First-principles data

Task: estimate the PBEsol result for the band of the O-H stretch of hydrogen-bonded OH bonded to Si (one mode per cell) at the reacting site after the step O-H* + MoOCl4 → O-MoOCl3* + HCl on α-cristobalite SiO2(101) surface with 4.9 single silanol groups per nm² (simulation cell of 1.6 nm²) (remark: the product may have lower forms).
Answer: mean length of the stretching bonds 0.985 Å